First-principles data

| formula | space group | system | functional | average transverse strain [%] |
|---|---|---|---|---|
| ZrSn2S4Se2 | P3m1 | under uniaxial strain of +1.5% in the [11-20] direction | r²SCAN+D3(BJ) | -0.379 |
| TiSiC2 | P3m1 | -3% uniaxial strain along [0001] | HSE06 hybrid DFT | 0.769 |
| magnesium nitride | R-3c | under uniaxial strain of -1% in the [0001] direction | r2SCAN meta-GGA | 0.186 |
| α-Ga2O3 | R-3c | +4.5% uniaxial strain along [1-100] | r2SCAN meta-GGA | -1.308 |
| CdI2-type tin(IV) selenide | - | under uniaxial strain of +4.5% in the [11-20] direction | r²SCAN+D3(BJ) | -1.380 |
| barium monoaluminate | C2 | under uniaxial strain of -3.6% in the [001] direction | DFT (PBEsol) | 1.314 |
| Sr2MnO2Cl2 | I4/mmm | under uniaxial strain of +0.8% in the [001] direction | r2SCAN meta-GGA | -0.114 |
| Pb3Sn3S4Se2 | P3m1 | under uniaxial strain of +2% in the [0001] direction | r2SCAN meta-GGA | -0.511 |
| SrLaAu2P2 | P-3m1 | -3.6% uniaxial strain along [11-20] | r2SCAN meta-GGA | 1.184 |
| ZnIn2SnO6 | R3 | -1.2% uniaxial strain along [0001] | r2SCAN meta-GGA | 0.284 |
| chalcopyrite cadmium germanium phosphide | - | under uniaxial strain of -1.5% in the [001] direction | HSE06 hybrid DFT | 0.527 |
| Hf2NbC3 | P-3m1 | under uniaxial strain of +0.8% in the [0001] direction | r2SCAN meta-GGA | -0.163 |
| RhCu2In | P4/mmm | +1.2% uniaxial strain along [001] | r2SCAN meta-GGA | -0.371 |
| Co2PdPt5 | I4/mmm | under uniaxial strain of +1.2% in the [001] direction | r2SCAN meta-GGA | -0.413 |
| AgAlSiSe4 | I-4 | under uniaxial strain of -1% in the [001] direction | r2SCAN meta-GGA | 0.432 |
| YScAlN3 | P3m1 | under uniaxial strain of -0.8% in the [1-100] direction | r2SCAN meta-GGA | 0.217 |
| Ga2SiTe | I-42d | under uniaxial strain of -2% in the [001] direction | r2SCAN meta-GGA | 0.631 |
| Ni5SiAs | P4/mmm | -0.5% uniaxial strain along [001] | r2SCAN meta-GGA | 0.217 |
| Sr2PtAl | R3m | under uniaxial strain of -1% in the [11-20] direction | r2SCAN meta-GGA | 0.439 |
| Zr2VAl3 | R-3m | under uniaxial strain of -1.2% in the [0001] direction | r2SCAN meta-GGA | 0.265 |
| TiWS2Te2 | P-6m2 | under uniaxial strain of -1% in the [11-20] direction | r²SCAN+rVV10 | 0.235 |
| anti-rutile dititanium nitride | - | under uniaxial strain of -1.5% in the [110] direction | r2SCAN meta-GGA | 0.297 |
| Al2PAs | P-4m2 | +2.4% uniaxial strain along [001] | r2SCAN meta-GGA | -0.748 |
| RbLiZnF6 | P312 | under uniaxial strain of -0.75% in the [0001] direction | r2SCAN meta-GGA | 0.221 |
| BaZnGa2Al | I-4m2 | under uniaxial strain of -2% in the [001] direction | r2SCAN meta-GGA | 0.614 |
| NiCu3Ag2 | P-3m1 | +2% uniaxial strain along [0001] | r2SCAN meta-GGA | -0.556 |
| Sn2Si2Ge | R3m | under uniaxial strain of -1.6% in the [0001] direction | r2SCAN meta-GGA | 0.300 |
| Ca3AlN3 | P4/mmm | +1% uniaxial strain along [001] | r2SCAN meta-GGA | -0.275 |
| In3GaSe4 | R3m | under uniaxial strain of -1.6% in the [11-20] direction | r²SCAN+D3(BJ) | 0.413 |
| MoPt2Au2 | P-3m1 | under uniaxial strain of -1% in the [1-100] direction | r2SCAN meta-GGA | 0.435 |
| SrHgSn | P63mc | under uniaxial strain of +1% in the [0001] direction | r2SCAN meta-GGA | -0.222 |
| MgCdS2 | R3m | under uniaxial strain of +0.5% in the [0001] direction | r2SCAN meta-GGA | -0.149 |